First-principles data

Formula	Symmetry	Case	Functional	Remark	Result
hexagonal Sr4Nb2O9	P63/m	Ti dopant on a Nb site	r2SCAN with HSE06 band edges	further charges may be stable	emission width at 300 K (electron capture at charge 0) 0.74 eV
rhombohedral Sc6WO12	R-3	F dopant on an O site, Wyckoff position 18f (0.02, 0.22, 0.39), at the chemical potential limit most favorable to the defect	r2SCAN with HSE06 band edges	further charges may be stable	formation energy with Fermi level at valence band top (charge +1) -3.09 eV
orthorhombic Sr5Sn2P6	Pbam	(100) face, terminated by half a layer of Sr, with P beneath, from the bulk band edges	r2SCAN+rVV10	-	electron affinity 2.33 eV
zinc-blende aluminium arsenide	-	vacancy-assisted diffusion of substitutional B on Al sites, triply negative	HSE	The lowest form's or the saddle's largest moves, in the smaller cell and then in HSE06, add up to over 0.8 Å, so HSE06's value is less sure	migration barrier (in all three dimensions) 2.90 eV; top of the highest hop in which the guest moves 2.90 eV
4H-carborundum	-	pair made of interstitial O and interstitial N	HSE	N_i–O_i can rearrange into a lower defect; shallow levels aren't counted	highest stable charge 2 e; lowest stable charge -1 e
Ba3BiO	Pm-3m	(100) surface, ending in half a plane of Ba2O over BaBi	r2SCAN+rVV10	-	tensile surface stress averaged over directions 1.3 N/m
bromellite (beryllium monoxide)	-	pair made of interstitial H and a F dopant on an O site	HSE	-	metastable transition level above valence band (+2/+1) 5.38 eV; metastable transition level below conduction band (+2/+1) 4.20 eV; metastable transition level above valence band (+1/0) 3.32 eV; metastable transition level below conduction band (+1/0) 6.26 eV; metastable transition level above valence band (0/-1) 9.05 eV; metastable transition level below conduction band (0/-1) 0.53 eV
orthorhombic Dy2ZnS4	Pnma	S-on-Zn antisite, growth conditions giving the lowest defect formation energy	r2SCAN with HSE06 band edges	-	formation energy with Fermi level at valence band top (charge +4) 0.90 eV; formation energy with Fermi level at valence band top (charge +2) 0.14 eV; formation energy with Fermi level at valence band top (charge +1) 0.88 eV; formation energy with Fermi level at valence band top (charge 0) 1.83 eV; formation energy with Fermi level at valence band top (charge -1) 3.04 eV; formation energy with Fermi level at valence band top (charge -2) 4.41 eV